According to PBEsol on rescaled r2SCAN geometries, interstitial H in NiSi2 in Fm-3m (under 1 bar of H2, if no compound forms) (remark: not checked against measurements) has a common logarithm of the equilibrium H-to-host atom ratio in solid solution at 100 °C of -20.5, a common logarithm of the equilibrium H-to-host atom ratio in solid solution at 400 °C of -13.0 and a common logarithm of the equilibrium H-to-host atom ratio in solid solution at 800 °C of -9.2.